Relaxed structures from a DFT study of interstitial Li at the P core of the Lomer edge dislocation in GaP (F-43m)

They can include metastable forms and reference structures, such as a clean host or a free molecule. Learned potentials proposed many of the starting structures, and made any amorphous part.

The defect in the dipole's cell (Ga280LiP280, net moment 0.9 μB), relaxed in r2SCAN:
561
Lattice="19.1433 -19.3605 -1.9294 19.1434 19.3605 1.9258 0 0 15.4207" pbc="T T T"
Ga 19.189 -17.274 0.009
P 21.203 -15.906 0.001
P 17.415 -15.809 0.016
Ga 19.665 -11.757 0.001
Ga 23.494 -11.808 -0.001
Ga 15.911 -11.664 -0.002
Ga 12.143 -11.506 -0.004
P 25.491 -10.469 -0.002
P 21.601 -10.382 -0.001
P 14.075 -10.257 -0.002
P 17.821 -10.327 -0.002
P 10.205 -10.249 0
Ga 8.284 -6.413 0.001
Ga 12.122 -6.412 -0.002
Ga 15.879 -6.303 -0.003
Ga 19.607 -6.215 -0.002
Ga 23.46 -6.208 -0.002
Ga 27.38 -6.157 -0.002
Ga 31.294 -6.162 -0.002
P 10.204 -5.164 0
P 6.452 -5.02 0.002
P 13.956 -5.018 -0.003
P 17.666 -4.837 -0.002
P 21.48 -4.823 -0.002
P 25.366 -4.783 -0.002
P 33.326 -4.796 -0.002
P 29.342 -4.708 -0.002
Ga 8.99 -1.198 0
Ga 11.415 -1.2 -0.001
Li 33.136 -1.244 -0.005
Ga 30.429 -1.082 -0.003
Ga 27.94 -1.027 -0.002
Ga 5.33 -0.79 0.001
Ga 15.091 -0.79 -0.001
Ga 1.504 -0.709 0.001
Ga 18.946 -0.702 -0.001
Ga 22.886 -0.58 -0.001
Ga 35.942 -0.536 -0.003
P 18.775 -18.639 1.92
Ga 17.603 -14.475 1.942
Ga 21.401 -14.544 1.93
P 23.41 -13.203 1.927
P 19.558 -13.116 1.934
P 15.836 -12.983 1.93
Ga 10.205 -8.96 1.927
Ga 14.071 -8.965 1.925
Ga 17.829 -8.989 1.926
Ga 21.605 -8.994 1.927
Ga 25.481 -9.039 1.927
P 8.269 -7.7 1.929
P 12.142 -7.7 1.926
P 15.947 -7.618 1.925
P 19.696 -7.585 1.925
P 23.536 -7.615 1.927
P 27.411 -7.59 1.93
Ga 10.197 -3.889 1.927
Ga 6.559 -3.712 1.93
Ga 13.844 -3.71 1.925
Ga 17.481 -3.479 1.925
Ga 21.315 -3.435 1.919
Ga 25.238 -3.368 1.913
Ga 33.447 -3.417 1.945
P 8.446 -2.434 1.927
P 11.955 -2.437 1.928
P 4.904 -2.126 1.927
P 15.505 -2.127 1.926
P 19.296 -2.059 1.923
P 23.167 -2.013 1.906
P 35.528 -2.001 1.892
Ga 7.863 1.829 1.928
Ga 12.547 1.824 1.928
Ga 3.894 2.018 1.93
Ga 16.522 2.014 1.927
Ga 20.38 2.07 1.92
Ga 24.104 2.152 1.86
Ga 34.604 2.183 1.911
Ga 27.656 2.577 1.924
Ga 31.02 2.56 1.912
P 10.205 2.976 1.929
P 5.997 3.327 1.928
P 14.415 3.321 1.929
P 18.36 3.446 1.929
P 22.15 3.541 1.94
P 25.722 3.789 1.936
P 32.955 3.78 1.931
P 29.346 4.097 1.92
Ga 8.266 7.405 1.928
Ga 12.141 7.404 1.928
Ga 16.058 7.546 1.929
Ga 19.889 7.597 1.931
Ga 23.641 7.695 1.927
Ga 27.41 7.854 1.924
P 10.204 8.866 1.928
P 14.062 8.889 1.928
P 17.952 8.974 1.93
P 21.729 9.032 1.929
P 25.478 9.104 1.927
Ga 16.099 13.142 1.928
Ga 19.95 13.142 1.928
Ga 23.673 13.055 1.928
P 18.072 14.534 1.927
P 21.887 14.523 1.928
Ga 29.324 -3.38 2.035
P 27.241 -2.042 1.998
P 31.449 -2.034 1.975
P 21.48 -4.819 3.848
P 25.361 -4.778 3.849
Ga 18.964 -0.71 3.85
Ga 22.862 -0.664 3.841
Ga 35.839 -0.657 3.842
Ga 26.798 -0.581 3.836
Ga 31.886 -0.58 3.832
P 20.784 0.719 3.847
P 24.664 0.811 3.817
P 34.033 0.811 3.824
P 28.223 1.301 3.848
P 30.463 1.3 3.849
Ga 33.04 5.101 3.849
Ga 29.347 5.359 3.839
Ga 18.241 15.925 3.843
P 20.259 17.303 3.85
Ga 19.155 -17.297 3.851
P 17.357 -15.858 3.851
P 21.175 -15.919 3.852
Ga 19.663 -11.757 3.86
Ga 23.492 -11.81 3.855
Ga 15.908 -11.661 3.855
Ga 12.142 -11.504 3.853
P 25.489 -10.47 3.855
P 21.599 -10.382 3.856
P 14.073 -10.254 3.854
P 17.82 -10.326 3.855
P 10.205 -10.246 3.856
Ga 8.284 -6.412 3.856
Ga 12.122 -6.411 3.853
Ga 15.879 -6.302 3.852
Ga 19.606 -6.213 3.851
Ga 23.458 -6.207 3.853
Ga 27.358 -6.176 3.874
Ga 31.322 -6.184 3.876
P 10.204 -5.164 3.855
P 6.452 -5.019 3.857
P 13.955 -5.018 3.853
P 17.665 -4.836 3.853
P 29.348 -4.779 3.929
P 33.334 -4.792 3.872
Ga 8.986 -1.195 3.855
Ga 11.414 -1.197 3.854
Ga 5.31 -0.789 3.855
Ga 15.1 -0.79 3.853
Ga 1.452 -0.707 3.853
P 7.418 0.509 3.854
P 12.991 0.503 3.855
P 3.509 0.669 3.854
P 16.903 0.666 3.853
Ga 10.205 4.444 3.857
Ga 6.152 4.711 3.856
Ga 14.257 4.706 3.857
Ga 18.156 4.807 3.857
Ga 21.955 4.874 3.864
Ga 25.649 5.104 3.853
P 8.247 5.959 3.856
P 12.163 5.958 3.857
P 16.145 6.151 3.858
P 19.999 6.237 3.864
P 23.712 6.381 3.861
P 27.418 6.576 3.853
P 31.276 6.577 3.852
Ga 10.2 10.307 3.859
Ga 14.069 10.318 3.857
Ga 17.949 10.361 3.858
Ga 21.723 10.369 3.857
Ga 25.482 10.395 3.854
P 16.017 11.742 3.858
P 23.605 11.741 3.856
P 12.139 11.767 3.86
P 19.856 11.774 3.856
Ga 22.074 15.88 3.855
P 18.773 -18.642 5.781
Ga 21.387 -14.554 5.78
Ga 17.576 -14.504 5.781
P 23.399 -13.211 5.779
P 19.538 -13.133 5.78
P 15.832 -12.987 5.781
Ga 10.205 -8.958 5.783
Ga 14.069 -8.962 5.781
Ga 17.829 -8.985 5.78
Ga 21.605 -8.991 5.781
Ga 25.476 -9.046 5.788
P 8.269 -7.698 5.784
P 12.141 -7.698 5.782
P 15.946 -7.616 5.78
P 19.696 -7.583 5.779
P 23.536 -7.614 5.781
P 27.405 -7.602 5.795
Ga 10.197 -3.888 5.783
Ga 6.56 -3.711 5.785
Ga 13.843 -3.709 5.78
Ga 17.479 -3.48 5.78
Ga 21.302 -3.447 5.778
Ga 25.231 -3.379 5.777
Ga 33.465 -3.368 5.785
Ga 29.341 -3.249 5.785
P 8.447 -2.433 5.782
P 11.955 -2.436 5.782
P 4.904 -2.126 5.783
P 15.505 -2.127 5.782
P 19.296 -2.061 5.78
P 23.158 -2.028 5.777
P 35.542 -2.025 5.775
P 27.156 -1.932 5.777
P 31.538 -1.931 5.775
Ga 7.854 1.827 5.782
Ga 12.552 1.822 5.783
Ga 3.875 2.014 5.782
Ga 16.535 2.009 5.782
Ga 20.402 2.057 5.777
Ga 24.186 2.111 5.763
Ga 34.514 2.119 5.768
Ga 27.695 2.576 5.778
Ga 30.997 2.575 5.778
P 10.204 2.973 5.782
P 5.985 3.323 5.781
P 14.424 3.318 5.783
P 18.38 3.438 5.782
P 22.199 3.498 5.78
P 25.754 3.78 5.78
P 32.938 3.779 5.779
P 29.347 4.123 5.777
Ga 8.265 7.404 5.785
Ga 12.143 7.402 5.785
Ga 16.061 7.545 5.785
Ga 19.891 7.596 5.789
Ga 23.642 7.699 5.785
Ga 27.412 7.856 5.78
P 10.204 8.863 5.785
P 14.064 8.888 5.786
P 17.954 8.973 5.787
P 21.73 9.034 5.786
P 25.48 9.106 5.783
Ga 16.104 13.146 5.785
Ga 19.948 13.148 5.78
Ga 23.673 13.055 5.783
P 18.073 14.546 5.776
P 21.888 14.524 5.783
Ga 19.155 -17.297 7.711
P 17.357 -15.858 7.71
P 21.175 -15.919 7.708
Ga 19.662 -11.758 7.7
Ga 23.487 -11.816 7.705
Ga 15.908 -11.661 7.707
Ga 12.142 -11.504 7.71
P 25.484 -10.481 7.707
P 21.598 -10.383 7.704
P 14.073 -10.254 7.708
P 17.82 -10.326 7.706
P 10.205 -10.246 7.709
Ga 8.284 -6.412 7.712
Ga 12.122 -6.411 7.71
Ga 15.879 -6.301 7.708
Ga 19.605 -6.216 7.708
Ga 23.458 -6.21 7.708
Ga 27.373 -6.145 7.708
Ga 31.318 -6.144 7.708
P 10.204 -5.163 7.711
P 6.452 -5.019 7.712
P 13.955 -5.017 7.708
P 17.666 -4.835 7.709
P 21.479 -4.822 7.709
P 25.361 -4.776 7.708
P 33.336 -4.775 7.708
P 29.347 -4.679 7.708
Ga 8.986 -1.194 7.71
Ga 11.414 -1.196 7.709
Ga 5.308 -0.789 7.711
Ga 15.101 -0.791 7.709
Ga 1.452 -0.71 7.711
Ga 18.963 -0.713 7.709
Ga 22.85 -0.67 7.709
Ga 35.852 -0.664 7.708
Ga 26.787 -0.583 7.709
Ga 31.906 -0.578 7.708
P 7.416 0.508 7.71
P 12.992 0.503 7.711
P 3.506 0.668 7.71
P 16.905 0.665 7.71
P 20.784 0.716 7.71
P 24.667 0.792 7.71
P 34.032 0.794 7.707
P 28.225 1.297 7.708
P 30.466 1.297 7.708
Ga 10.204 4.44 7.71
Ga 6.146 4.707 7.709
Ga 14.262 4.702 7.711
Ga 18.167 4.801 7.71
Ga 21.979 4.849 7.71
Ga 25.656 5.094 7.709
Ga 33.038 5.096 7.708
Ga 29.348 5.365 7.708
P 8.243 5.954 7.709
P 12.165 5.953 7.71
P 16.153 6.144 7.71
P 20.016 6.222 7.711
P 23.719 6.374 7.71
P 27.416 6.576 7.709
P 31.279 6.577 7.708
Ga 10.202 10.303 7.715
Ga 14.077 10.311 7.718
Ga 17.949 10.364 7.712
Ga 21.722 10.375 7.71
Ga 25.483 10.397 7.71
P 16.019 11.744 7.713
P 23.606 11.742 7.711
P 12.147 11.756 7.727
P 19.855 11.779 7.709
Ga 18.255 15.916 7.708
Ga 22.076 15.881 7.71
P 20.259 17.301 7.707
P 18.775 -18.64 9.642
Ga 17.603 -14.475 9.62
Ga 21.399 -14.546 9.631
P 23.408 -13.206 9.634
P 19.557 -13.116 9.626
P 15.836 -12.983 9.632
Ga 10.205 -8.96 9.639
Ga 14.071 -8.965 9.637
Ga 17.829 -8.988 9.635
Ga 21.603 -8.995 9.633
Ga 25.475 -9.047 9.628
P 8.269 -7.701 9.639
P 12.142 -7.7 9.637
P 15.947 -7.618 9.635
P 19.696 -7.584 9.636
P 23.534 -7.616 9.634
P 27.405 -7.602 9.621
Ga 10.197 -3.888 9.638
Ga 6.56 -3.711 9.641
Ga 13.844 -3.709 9.635
Ga 17.479 -3.48 9.637
Ga 21.302 -3.448 9.639
Ga 25.231 -3.379 9.64
Ga 33.465 -3.369 9.631
Ga 29.341 -3.25 9.632
P 8.447 -2.433 9.637
P 11.955 -2.436 9.637
P 4.904 -2.126 9.639
P 15.505 -2.127 9.638
P 19.296 -2.061 9.639
P 23.158 -2.028 9.641
P 35.542 -2.025 9.641
P 27.156 -1.932 9.64
P 31.538 -1.931 9.641
Ga 7.854 1.827 9.637
Ga 12.553 1.822 9.638
Ga 3.875 2.013 9.638
Ga 16.536 2.009 9.639
Ga 20.402 2.057 9.642
Ga 34.514 2.119 9.647
Ga 27.695 2.576 9.639
Ga 30.997 2.575 9.638
P 10.204 2.972 9.638
P 5.984 3.323 9.637
P 14.424 3.318 9.639
P 18.38 3.438 9.64
P 22.199 3.498 9.641
P 25.755 3.78 9.638
P 32.938 3.779 9.637
P 29.347 4.123 9.64
Ga 8.264 7.398 9.636
Ga 12.144 7.397 9.637
Ga 16.066 7.539 9.637
Ga 19.893 7.595 9.633
Ga 23.642 7.7 9.635
Ga 27.412 7.855 9.638
P 10.204 8.856 9.637
P 14.07 8.877 9.637
P 17.956 8.972 9.636
P 21.729 9.035 9.636
P 25.48 9.106 9.637
Ga 19.95 13.145 9.638
Ga 23.673 13.057 9.639
Ga 16.098 13.152 9.638
P 18.075 14.54 9.638
P 21.888 14.525 9.638
Ga 24.186 2.111 9.656
P 17.414 -15.809 11.545
Ga 27.358 -6.176 11.542
Ga 31.322 -6.185 11.54
P 29.347 -4.779 11.487
P 33.334 -4.794 11.545
P 12.147 11.755 11.548
Ga 19.189 -17.274 11.554
P 21.202 -15.907 11.56
Ga 19.664 -11.757 11.56
Ga 23.493 -11.809 11.561
Ga 15.911 -11.664 11.563
Ga 12.143 -11.506 11.567
P 25.49 -10.47 11.561
P 21.6 -10.382 11.561
P 14.075 -10.257 11.564
P 17.821 -10.327 11.562
P 10.205 -10.249 11.566
Ga 8.284 -6.414 11.567
Ga 12.122 -6.413 11.564
Ga 15.879 -6.303 11.562
Ga 19.606 -6.215 11.565
Ga 23.458 -6.209 11.562
P 10.204 -5.165 11.565
P 6.452 -5.02 11.567
P 13.956 -5.019 11.563
P 17.666 -4.837 11.564
P 21.48 -4.82 11.569
P 25.36 -4.779 11.567
Ga 8.986 -1.195 11.566
Ga 11.414 -1.197 11.565
Ga 5.31 -0.789 11.567
Ga 15.101 -0.79 11.565
Ga 1.452 -0.708 11.569
Ga 18.964 -0.71 11.569
Ga 22.862 -0.664 11.577
Ga 35.839 -0.657 11.574
Ga 26.798 -0.581 11.581
Ga 31.886 -0.58 11.583
P 7.418 0.509 11.566
P 12.991 0.503 11.567
P 3.509 0.669 11.567
P 16.903 0.666 11.568
P 20.784 0.719 11.573
P 24.664 0.811 11.603
P 34.033 0.811 11.591
P 28.223 1.3 11.568
P 30.463 1.3 11.568
Ga 10.205 4.441 11.564
Ga 6.151 4.709 11.563
Ga 14.258 4.704 11.566
Ga 18.157 4.806 11.565
Ga 21.955 4.874 11.556
Ga 25.649 5.104 11.565
Ga 33.04 5.101 11.566
Ga 29.347 5.359 11.578
P 8.246 5.956 11.565
P 12.164 5.955 11.565
P 16.147 6.148 11.566
P 19.999 6.237 11.559
P 23.712 6.381 11.559
P 27.418 6.576 11.565
P 31.276 6.577 11.563
Ga 10.202 10.302 11.56
Ga 14.077 10.31 11.558
Ga 17.951 10.361 11.564
Ga 21.722 10.371 11.566
Ga 25.482 10.395 11.566
P 16.02 11.742 11.562
P 23.605 11.741 11.566
P 19.856 11.777 11.567
Ga 18.255 15.916 11.567
Ga 22.075 15.881 11.566
P 20.259 17.301 11.566
Ga 29.324 -3.38 13.382
P 27.24 -2.043 13.419
P 31.449 -2.034 13.44
P 18.868 -18.612 13.492
Ga 17.605 -14.476 13.491
Ga 21.403 -14.543 13.491
P 23.412 -13.202 13.491
P 19.56 -13.116 13.491
P 15.836 -12.986 13.491
Ga 10.205 -8.96 13.493
Ga 14.071 -8.965 13.491
Ga 17.83 -8.989 13.491
Ga 21.606 -8.994 13.49
Ga 25.481 -9.039 13.49
P 8.268 -7.701 13.494
P 12.142 -7.701 13.492
P 15.948 -7.618 13.49
P 19.696 -7.586 13.491
P 23.536 -7.615 13.491
P 27.411 -7.591 13.487
Ga 10.197 -3.889 13.493
Ga 6.559 -3.713 13.495
Ga 13.845 -3.71 13.489
Ga 17.481 -3.479 13.492
Ga 21.315 -3.435 13.498
Ga 25.238 -3.369 13.504
Ga 33.447 -3.418 13.471
P 8.446 -2.434 13.492
P 11.955 -2.438 13.492
P 4.904 -2.126 13.495
P 15.505 -2.127 13.493
P 19.296 -2.06 13.496
P 23.167 -2.013 13.512
P 35.528 -2.001 13.524
Ga 7.863 1.828 13.492
Ga 12.547 1.824 13.493
Ga 3.894 2.018 13.491
Ga 16.522 2.013 13.493
Ga 20.381 2.07 13.5
Ga 34.604 2.182 13.503
Ga 27.656 2.577 13.493
Ga 31.02 2.56 13.504
P 10.205 2.975 13.493
P 5.997 3.326 13.492
P 14.415 3.321 13.495
P 18.361 3.445 13.494
P 22.151 3.541 13.481
P 25.722 3.789 13.482
P 32.955 3.78 13.484
P 29.346 4.097 13.497
Ga 8.265 7.404 13.491
Ga 12.142 7.402 13.492
Ga 16.059 7.546 13.493
Ga 19.889 7.597 13.491
Ga 23.641 7.695 13.493
Ga 27.41 7.854 13.494
P 10.204 8.863 13.491
P 14.063 8.889 13.491
P 17.952 8.974 13.492
P 21.729 9.032 13.492
P 25.478 9.104 13.493
Ga 16.104 13.144 13.491
Ga 19.948 13.147 13.496
Ga 23.673 13.054 13.494
P 18.073 14.545 13.499
P 21.888 14.523 13.493
Ga 24.105 2.152 13.559
P 7.43 0.51 15.42
P 12.986 0.504 15.422
P 3.54 0.673 15.421
P 16.888 0.669 15.421
P 20.753 0.725 15.421
P 24.655 0.88 15.42
P 34.168 0.943 15.418
P 28.189 1.328 15.419
P 30.449 1.302 15.418
Ga 10.204 4.444 15.421
Ga 6.154 4.711 15.42
Ga 14.255 4.707 15.422
Ga 18.152 4.809 15.421
Ga 21.95 4.875 15.421
Ga 25.652 5.095 15.42
Ga 33.042 5.093 15.418
Ga 29.346 5.354 15.419
P 8.248 5.96 15.42
P 12.162 5.959 15.421
P 16.142 6.152 15.422
P 19.995 6.24 15.421
P 23.713 6.376 15.42
P 27.418 6.573 15.419
P 31.278 6.571 15.418
Ga 10.2 10.307 15.417
Ga 14.069 10.317 15.42
Ga 17.949 10.36 15.421
Ga 21.722 10.369 15.421
Ga 25.481 10.394 15.421
P 16.017 11.742 15.42
P 23.604 11.74 15.421
P 12.138 11.767 15.417
P 19.855 11.774 15.421
Ga 18.241 15.924 15.432
Ga 22.074 15.88 15.42
P 20.259 17.303 15.424
